{"formula": "SiGe5N8", "sg": "Pm", "xc": "PBEsol", "shortest Ge–neighbor distance in the first coordination shell [Å]": 1.823, "d_max from Ge to its first coordination shell [Å]": 1.873}
{"formula": "GeSi2O6", "sg": "C222", "case": "(001)-plane biaxial strain: -2.25%", "xc": "PBEsol", "remark": "doubtful", "shortest Ge–neighbor distance in the first coordination shell [Å]": 1.727, "d_max from Ge to its first coordination shell [Å]": 1.727}